First-principles data

When a magnesium atom occupying a copper lattice site in AgCuZnSnTe₄ (I4̄) is calculated with r2SCAN+rVV10 with HSE06 band edges, the donor level (+/0) above Ev is 0.43 eV and the donor level (+/0) below Ec is 0.01 eV. When a tellurium vacancy in BiScTe₃ (R3m) (Wyckoff site 3a, (x, y, z) = (0, 0, 0.82), atomic chemical potentials minimizing the defect formation energy) is calculated with r2SCAN+rVV10 with HSE06 band edges (remark: further charges may be stable), the defect formation energy at mid-gap is 2.76 eV. When the CdSb₂ (110) surface (Pna2₁) (Cd termination above CdSb₂, from the bulk band edges) is calculated with r2SCAN+rVV10, the IP is 4.4 eV. We ran HSE on a vanadium atom occupying a magnesium lattice site in ordered Mg₀.₅Zn₀.₅Se (Cm) (2a (0.25, 0, 0.74)) and found that its donor level (+/0) above Ev is 1.53 eV and its donor level (+/0) below Ec is 1.46 eV. When the TaSiAs (100) surface (P4/nmm) (a half-occupied layer of TaSiAs termination above TaSiAs) is calculated with r²SCAN, the WF is 4.7 eV. We ran r2SCAN with HSE06 band edges on F on O's site in K2UO4 (I4/mmm) (site 4e at 0 0 0.15, in the growth that favours it most) and found that its ΔEf(q = +1) with the Fermi energy at the VBM is -1.85 eV and its ΔEf(q = 0) with the Fermi energy at the VBM is 0.51 eV. We ran r2SCAN with HSE06 band edges on a silicon vacancy in β-trisilicon tetranitride (P6₃/m) (growth conditions giving the lowest defect formation energy) and found that its defect formation energy at mid-gap is 7.28 eV. We ran PBE0 on a beryllium–sulfur defect pair (Be_{Ga}–S_{O}) in monoclinic gallium sesquioxide (remark: S_O(+4) may not be converged; the host may rearrange around S_O(+4)) and found that its binding energy Eb (Be_{Ga}′ + S_{O}•••• ⇌ (Be_{Ga}–S_{O})•••, isolated defects minus complex) is 2.73 eV. When a niobium atom occupying a titanium lattice site in tetragonal barium metatitanate (P4mm) is calculated with DD-RSH-CAM (remark: further charges may be stable; By its imaginary polar vibration the perfect crystal would distort at 0 K, and these numbers are for the undistorted form), the spectral width of the emission at T = 300 K (h⁺ capture, initial q = 0) is 0.73 eV. When a sulfur vacancy in TlNdS₂ (R3̄m) is calculated with r2SCAN+rVV10 with HSE06 band edges, the number of unpaired electrons (q = +2) is 0.00, the number of unpaired electrons (q = +1) is 1 and the number of unpaired electrons (q = 0) is 0.00. When Co on La's site in La3AgSiS7 (P63) (in the growth that favours it most) is calculated with r2SCAN with HSE06 band edges (remark: further charges may be stable), the defect formation energy at mid-gap is 1.91 eV. We ran HSE on interstitial tantalum diffusion in monoclinic hafnium(IV) oxide (doubly positive, unpaired electrons: 1) (remark: this method missed its lab check) and found that its diffusion barrier along [1 0 1] is 2.71 eV.